tetragonal Cu3CoSc4 [P4/mmm, tetragonal], (110)-oriented surface, film thickness 11.2 Å by HISS => total magnetic moment per atom 0.0 μB per atom
monoclinic Nb2ZrTe6 [C2/m, monoclinic], two-dimensional crystal, 1 monolayer by r2SCAN+rVV10 => work function Φ 4.8 eV
MgPtPdGe [F-43m], Si substituting for Ge, 1 in 8 by PBEsol => electronic density of states near the Fermi level (within about 0.4 eV) 0.437 states/eV per atom
NbFe2In [Fm-3m] by LDA => electronic density of states near the Fermi level (within about 0.4 eV) 0.617 states/eV per atom
rhombohedral AlPrH6 [R-3m, rhombohedral], (11-20)-oriented surface, film thickness 15.7 Å by PBEsol => surface energy γ 0.6 J/m^2
monoclinic ReTl2Cl2Br4 [C2/m, monoclinic] by HSEsol (remark: not the ground state) => calculated E_gap 2.2 eV
orthorhombic W3V3Nb2 [Cmmm, orthorhombic] by HISS => calculated E_gap 0.0 eV
Ba5Zn3Cd3 [P-6m2] by HSE06 => electronic density of states near the Fermi level (within about 0.4 eV) 0.771 states/eV per atom
Sr10Si10O [C2/m], neutral Si vacancy (6-fold site), 42-atom cell by vdW-DF3-opt2 => electronic density of states near the Fermi level (within about 0.4 eV) 0.343 states/eV per atom
trigonal VMo3Se3Te5 [P3m1, trigonal], Al_Mo center (site 2 of 3), 1 of 9 replaced by optB88-vdW => electronic density of states near the Fermi level (within about 0.4 eV) 0.420 states/eV per atom, spin polarization P close to the Fermi level -3.68 %, M_tot per cell 2.814 Bohr magnetons, maximum local spin moment 1.147 Bohr magnetons
Ga2MnMg6, (10-10) slab, thickness ≈ 14 Å, indices referred to the ordered cell, In substituted for the outermost Ga by LDA => work function Φ 4.1 eV
monoclinic VMoS4 [Cm, monoclinic] by HSE12 => electronic density of states near the Fermi level (within about 0.2 eV) 0.245 states/eV per atom
monoclinic ZnCs2SbH [P21/m, monoclinic] by HSE06 => calculated E_gap 2.1 eV
rhombohedral RuLaBa2O6 [R-3, rhombohedral], Cl_O center, 1 of 18 replaced by r2SCAN+D3(BJ) (remark: not the ground state; doubtful: it includes the strain energy of another functional's geometry) => substitution energy 1.4 eV
monoclinic ZnBeS2 [Cm, monoclinic], (010)-oriented surface, film thickness 3.6 Å by BEEF-vdW => electron affinity 3.1 eV
hexagonal Al3Zr2Hf2 [P6/mmm, hexagonal], Nb_Zr center, 1 of 12 replaced by MS-B86bl (remark: doubtful: it includes the strain energy of another functional's geometry) => substitution energy 0.7 eV
hexagonal triiron silicide (Fe3Si) [P63/mmc, hexagonal], (0001)-oriented surface, film thickness 6.1 Å by vdW-DF-C09 => work function Φ 4.9 eV
tetragonal Ga3AlMg4Ba4 [I4mm, tetragonal] by r2SCAN => V/N 31 Å3/atom
Ru2Ir3Zn [P4/mmm], (110) surface, 11.5 Å film by vdW-DF3-opt1 => electronic density of states near the Fermi level (within about 0.2 eV) 1.000 states/eV per atom
trigonal ZnCdBeTe3 [P3m1, trigonal], (11-20)-oriented surface, film thickness 4.3 Å by HSE06 => mean nearest-neighbour distance 2.506 Å, slab thickness between the outermost nuclei 3.065 Å, shortest interatomic distance d_min 2.349 Å
orthorhombic Pb5S2SeTe2 [Imm2, orthorhombic], (010)-oriented surface, film thickness 9.3 Å by r2SCAN => electron affinity 3.5 eV
rhombohedral PtLa2Se [R-3m, rhombohedral], S_Se center, 1 of 7 replaced by PBEsol => substitution energy -0.2 eV
orthorhombic ordered Mg0.75Cd0.25O [Cmmm, orthorhombic], S_O center (next to 1 Cd and 5 Mg), 1 of 16 replaced by HISS => calculated largest energy gap near the Fermi level 4.625 eV, calculated energy gap between occupied and unoccupied states 4.625 eV
triclinic Ga2InTeSe2 [P1, triclinic], V_In^0 center (next to 1 Ga and 3 Se), simulation box of 36 atoms by HSE06+D3(BJ) => calculated largest energy gap near the Fermi level 1.026 eV, calculated energy gap between occupied and unoccupied states 0.000 eV